- amorphous InGaZnO4 of low density (5.24 g/cm³), O atom (bonded to 1 In, 1 Ga and 1 Zn; 3.82 Å from the defect) at interstitial H (charge +1; as a hydroxyl; nearest metals Ga at 2.4 Å, Zn at 2.7 Å, Zn at 2.9 Å, Zn at 2.9 Å and Ga at 3.1 Å): LAK on r2SCAN geometries (remark: such values missed their lab check; a learned potential made the glass) quadrupole coupling C_Q of ¹⁷O 5.05 MHz